Q: What does DFT (r2SCAN) give for the (001) surface plane of Ag4 Au4 Pt1 (I4/mmm) (6.2 Å film)?
A: The workfunction is 4.84 eV.

Q: What does optPBE-vdW give for the (10-10) surface of SrCu3Si2 (P63/mmc) (3.5 Å film) (remark: doubtful)?
A: The workfunction is 3.70 eV.

Task: estimate the r2SCAN+SOC result for the (10-10) surface plane of Nb1 Ta6 (R-3) (10.6 Å film).
Answer: workfunction 4.41 eV

Task: estimate the DFT (r2SCAN) result for the (110) surface of eta-Mn3N2 (I4/mmm) (7.9 Å film) (remark: not the ground state).
Answer: workfunction 3.56 eV

Q: What does DFT-PBEsol give for the (010) surface plane of Fe1 Ir5 (Cm) (8.1 Å film)?
A: The workfunction is 4.98 eV.

Task: estimate the DFT-PBEsol result for the (10-11) surface plane of Ag1 Co2 (P-3m1) (6.7 Å film).
Answer: workfunction 4.92 eV

Task: estimate the DFT-PBEsol result for a (110) film of Mn1 Ta1 (about 13 Å thick, with Fe for the outermost Mn).
Answer: workfunction 4.69 eV

Task: estimate the DFT-PBEsol result for a (010) film of I1 Pt1 Sr2 (about 9 Å thick (on the ordered crystal's own axes), with Br for the outermost I).
Answer: workfunction 2.45 eV

Q: What does DFT (r2SCAN) give for the (101) surface plane of Nb2 Ru1 Ta2 (I4/mmm) (9.4 Å film)?
A: The workfunction is 3.42 eV.

Q: What does DFT (r2SCAN) give for the (100) surface of MgLaPt (P4/nmm) (4.2 Å film)?
A: The workfunction is 2.35 eV.

Task: estimate the r2SCAN+rVV10 result for the (100) surface plane of Mo1 Ti4 (I4/m) (7.2 Å film).
Answer: workfunction 3.83 eV

Q: What does DFT (r2SCAN) give for the (100) surface of Cu8P (I4/mmm) (15.1 Å film)?
A: The workfunction is 4.29 eV.

Q: What does GAM give for the (11-20) surface plane of Mo2 Ru3 W1 (P-6m2) (8.2 Å film)?
A: The workfunction is 4.01 eV.

Task: estimate the DFT (r2SCAN) result for the (100) surface of Ti2Nb5Mo (I4/mmm) (9.1 Å film).
Answer: workfunction 4.58 eV

Q: What does DFT-PBEsol give for the (001) surface plane of Bi2 Ni1 O6 (P4_2/mnm) (14.7 Å film)?
A: The workfunction is 5.27 eV.

Task: estimate the DFT-PBEsol result for the (110) surface plane of Al2 Cu4 Sc1 Ti1 (I4_1/amd) (6.4 Å film).
Answer: workfunction 4.10 eV

Task: estimate the SCAN+rVV10 result for a (010) film of Ta1 W3 (about 9 Å thick ({110} on the underlying cubic axes)).
Answer: workfunction 4.82 eV

Task: estimate the DFT-PBEsol result for the (001) surface plane of Al2 Au5 Zn2 (C2/m) (15.5 Å film).
Answer: workfunction 4.56 eV

Q: What does DFT (r2SCAN) give for the (110) surface plane of Au1 Ba3 (Cmcm) (12.6 Å film)?
A: The workfunction is 2.38 eV.

Task: estimate the MS-PBEl result for the (11-20) surface plane of Al1 Pt2 Y1 (R-3m) (8.7 Å film).
Answer: workfunction 4.20 eV

Task: estimate the r2SCAN+SOC result for the (100) surface plane of Cu1 Ir2 Nb1 (I4/mmm) (7.9 Å film).
Answer: workfunction 4.63 eV

Q: What does hybrid DFT (HSE06) give for the (101) surface plane of In1 Ru4 Sc5 (P4/mmm) (9.4 Å film)?
A: The workfunction is 3.59 eV.

Task: estimate the rVV10 result for the (110) surface of CrRh4 (I4/m) (12.6 Å film).
Answer: workfunction 4.88 eV

Task: estimate the rev-vdW-DF2 result for a (001) film of Ag1 Ir1 Mo1 W1 (about 10 Å thick (on the ordered crystal's own axes), with Ru for the outermost Mo).
Answer: workfunction 5.12 eV